Computed values

| crystal | case | theory | remark | stable charge with the Fermi level at the VBM of amorphous In3GaZn2O8 [e] | stable charge with the Fermi level at the CBM of amorphous In3GaZn2O8 [e] |
|---|---|---|---|---|---|
| interstitial-type O defect near the boundary of non-crystalline HfO2 on non-crystalline In3GaZn2O8 | layer: amorphous HfO2, distance from interface 1: 2.8 Å, bonded atoms: 3 Hf + 1 O (charge +2), 3 Hf (charge -2) | TASK | one site in one model; shallow levels aren't counted; includes a wider rearrangement of the stack; the defect moves or rebonds away from this site | 0.00 | -2 |
| O-deficient site (V_O) with 2 H added, close to the a-Al2O3/a-In3GaZn2O8 interface | d_int = 0.4 Å (in a-Al2O3, from interface #2) | HSE06 | one site in one model; shallow levels aren't counted; the passivant doesn't stay bonded at the defect; the defect moves or rebonds away from this site; includes a wider rearrangement of the stack; its depth differs with its charge | 4 | 2 |